{"formula": "Ga₂O₃ in the amorphous phase", "case": "Ga atom (neighbours O at 1.83, 1.83 and 1.87 Å; nearest metal Ga at 2.82 Å; 2.0 Å from the defect) with the most spin in its sphere at an O vacancy holding one H (charge 0; as H on metal; the missing O was bonded to 3 Ga; nearest metals Ga at 1.7 Å, Ga at 2.0 Å, Ga at 2.2 Å, Ga at 3.0 Å and Ga at 3.4 Å)", "xc": "HSE06 on r2SCAN geometries", "remark": "not checked against measurements; a learned potential made the glass; this method's Ga and In couplings were 30 to 70% too small in two measured radicals; the isotropic part lacks core polarization; this form is never the stable one in HSE06", "A_iso(⁶⁹Ga) [MHz]": 1442, "⁶⁹Ga principal hyperfine coupling (smallest in magnitude) [MHz]": 1384, "gallium-69 principal hyperfine parameter A of intermediate magnitude [MHz]": 1389, "⁶⁹Ga HFC tensor principal value of greatest magnitude [MHz]": 1552}
{"formula": "amorphous Ga-Zn oxide (Ga:Zn = 5:1)", "case": "Ga atom (neighbours O at 1.85, 1.87, 1.91 and 1.94 Å; nearest metal Ga at 2.66 Å; 2.3 Å from the defect) at an O vacancy holding one H (charge 0; as H on metal; the missing O was bonded to 2 Ga and 2 Zn; nearest metals Zn at 1.8 Å, Ga at 1.9 Å, Zn at 2.2 Å, Ga at 2.3 Å and Ga at 3.2 Å)", "xc": "LAK on r2SCAN geometries", "remark": "not checked against measurements; a learned potential made the glass; the isotropic part lacks core polarization; this form is never the stable one in HSE06", "A_iso(⁶⁹Ga) [MHz]": 389, "⁶⁹Ga principal hyperfine coupling (smallest in magnitude) [MHz]": 341, "gallium-69 principal hyperfine parameter A of intermediate magnitude [MHz]": 346, "⁶⁹Ga HFC tensor principal value of greatest magnitude [MHz]": 480}
{"formula": "InGaZnO₄ in the amorphous phase", "case": "Ga atom (neighbours O at 1.82, 1.84 and 1.90 Å; nearest metal In at 3.11 Å; 1.85 Å from the defect) with the most spin in its sphere at an O vacancy (charge +1; the missing O was bonded to 2 In and 1 Ga; nearest metals Ga at 1.9 Å, In at 2.1 Å, In at 3.0 Å, Ga at 3.7 Å and Ga at 3.7 Å)", "xc": "LAK on r2SCAN geometries", "remark": "not checked against measurements; a learned potential made the glass; it may ionize in a larger cell; the isotropic part lacks core polarization; this form is never the stable one in HSE06", "A_iso(⁶⁹Ga) [MHz]": 2053, "⁶⁹Ga principal hyperfine coupling (smallest in magnitude) [MHz]": 1991, "gallium-69 principal hyperfine parameter A of intermediate magnitude [MHz]": 1992, "⁶⁹Ga HFC tensor principal value of greatest magnitude [MHz]": 2176}